DFT results

Formula; Case; Method; Remark; ΔE_seg,FS from substitutional bulk Cu, minimum-energy site on either fracture surface, negative if bound [eV]
Rh at the Σ3 (111)[1-10] symmetric tilt grain boundary in fcc Cu; one solute atom per 0.66 nm²; r²SCAN; not checked against measurements; 0.11